Calculated properties

surface reaction WO(N(CH₃)₂)(ads) → WO(ads) + N(CH₃)₂(ads) on W(110)
functional: RPBE//rev-vdW-DF2
remark: this method puts whole depositions too far uphill
reaction energy (each species adsorbed separately): 0.88 eV

periclase (magnesium monoxide), zinc in an interstitial position (Znᵢ), defect charge of +2
functional: HSE06
on-site force constant of Zn (in any direction): 23.6 eV/Å²

gaseous Ta(iPr)Cl4, name: tetrachloro(isopropyl)tantalum
functional: ωB97X-D3(BJ)
largest Cl-Ta-Cl angle: 175 degrees

amorphous Si3N4 with 4.3 NH2 and 4.3 NH per nm², reaction N-H* + MoO2Cl2 → N-MoO2Cl* + HCl at a full inhibitor layer of CF3COOH (bound by CF3COOH + NH2* → C2O2F3* + NH3; 3.4 per nm²), less one molecule per cell,, 1.16 nm² cell, gas at 10 Pa
functional: transition-state theory on HSE06-D3(BJ)//r²SCAN+rVV10
remark: not checked against measurements; its edge-sharing tetrahedra may be unusually reactive; one patch of a glass that a learned potential made; the slab has a lower form; with estimated vibrations
Arrhenius activation energy of the reaction from the adsorbed state (400 °C): 1.03 eV
log10 of the rate constant of the reaction from the adsorbed state in s⁻¹ (400 °C): 5.5
log10 of the reverse rate constant in s⁻¹ (400 °C): 12.7
log10 of the reaction probability per collision (400 °C): -4.8

OH-terminated amorphous SiO₂ (4.1 OH nm⁻²), (1,3-cyclohexadiene)(p-cymene)ruthenium adsorbed on a full inhibitor layer of acetic acid (bound by AcOH + OH* → C2H3O2* + H2O; 3.4 per nm²), less one molecule per cell,, surface cell area 1.45 nm²
functional: r²SCAN+rVV10
remark: not checked against measurements; one patch of a glass that a learned potential made; the slab has a lower form
molecular adsorption energy (negative if bound): -0.93 eV

gas-phase ligand-exchange reaction WO₂Cl₂ + BH₃ → WH(O)₂Cl + BH₂Cl
functional: PBE0-D3(BJ)//ωB97X-D3(BJ)
remark: not checked against measurements
reaction enthalpy at 298 K: 27.8 kJ/mol

Si₂CN₄ (silicon carbodiimide nitride) [Aea2], boron on the nitrogen site (B(N)), at the 8b Wyckoff position with 1 C nearest neighbours, average distance 1.21 Å
functional: HSE06
highest stable charge: 2 e

MoP [P-6m2], free-standing 1.75 nm thick (0001) film, 11 atomic layers, both faces Mo-terminated, with 5.5 F atoms/nm² adsorbed in an ordered layer on the top face
functional: RPBE on rescaled r²SCAN geometries
remark: not checked against measurements
adsorption energy per F atom (against ½ F2, negative if bound, without zero-point energy): -3.74 eV

NiSi (nickel monosilicide) [Pnma], chlorine in an interstitial position (Clᵢ), kick-out configuration with Cl on the Si site, in equilibrium with 1 bar HCl and 1 bar H₂, provided no compound precipitates
functional: r²SCAN+rVV10 on rescaled r²SCAN geometries
remark: not checked against measurements; the small cell strains the interstitial, raising its energy
log10 of the solubility in Cl atoms per host atom (100 °C): -79.8
log10 of the solubility in Cl atoms per host atom (400 °C): -46.4
log10 of the solubility in Cl atoms per host atom (800 °C): -30.8

amorphous In-Ga-Zn oxide (In:Ga:Zn = 1:1:4), O atom (bonded to 1 In and 3 Zn; 3.00 Å from the defect) at interstitial H (charge -1; as a hydroxyl; nearest metals Zn at 2.4 Å, Zn at 2.5 Å, Ga at 2.5 Å, Ga at 2.8 Å and In at 3.2 Å)
functional: r2SCAN
remark: not checked against measurements; a learned potential made the glass; it may ionize in a larger cell; metals trap two of the electrons, and in HSE06 such forms are almost never as stable as charge +1; includes a lasting rearrangement of the glass; without the cell's charged background, about 0.2 eV higher per unit of positive charge; with the core hole its sign may differ
initial-state O 1s binding-energy shift (relative to its element's mean in the defect-free film): -0.23 eV
initial-state O 1s binding-energy shift (relative to the same atom without the defect): -0.07 eV

gas-phase ion-pair formation e⁻ + MoMeF5 → MoMeF4⁺ + F⁻ + e⁻
functional: PBE0-D3(BJ)//ωB97X-D3(BJ)
remark: not checked against measurements; a ground state's spin is unsure
thermochemical threshold energy at 0 K: 9.18 eV

polar o-phase (Pca21) ZrO₂ (001) film with 6 layers of metal ions and vacuum on both sides, [001] polar axis, 1×2 in-plane cell, 1 OH⁻ per 53 Å² cell bound to the positive side, each balanced by one H⁺ bound to the negative side
functional: one-shot HSE06 on r²SCAN+rVV10 orbitals and geometries
remark: not checked against measurements; sensitive to the arrangement of H; the k-mesh can miss a band edge
ionisation energy (polarization's positive face): 8.79 eV
ionisation energy (polarization's negative face): 7.57 eV
electron affinity (polarization's positive face): 3.60 eV
electron affinity (polarization's negative face): 2.38 eV
computed band gap (counting any surface states): 5.19 eV